HSE06 run on tetragonal CuGaSe4Sn (#82), neutral Cu antisite on the Ga site (Cu_Ga), 35-atom cell finished: calculated largest eigenvalue gap in the neighborhood of the Fermi level = 1.151 eV, calculated energy gap between occupied and unoccupied states = 0.000 eV [observed: undoped CuGaSe4Sn (tetragonal): band gap = 1.42 eV]
HSE06 run on triclinic GaInSe3TeZn (#1), neutral Te antisite on the Se site (Te_Se) (site 3 of 3), 35-atom cell finished: calculated largest eigenvalue gap in the neighborhood of the Fermi level = 1.934 eV, calculated energy gap between occupied and unoccupied states = 1.934 eV